First-principles data

1. α-cristobalite SiO2(101) with 4.9 NH2 per nm², reaction N-H* + BCl3 → N-BCl2* + HCl (first ligand exchange), 1.63 nm² cell: r2SCAN+rVV10 (remark: the surface is metastable, as it has a lower form) highest occupied level of the slab (before the step, relative to vacuum) -5.93 eV, lowest unoccupied level of the slab (before the step, relative to vacuum) -0.50 eV, highest occupied level of the slab (after the step, with any gaseous product gone, relative to vacuum) -6.14 eV, lowest unoccupied level of the slab (after the step, with any gaseous product gone, relative to vacuum) -0.92 eV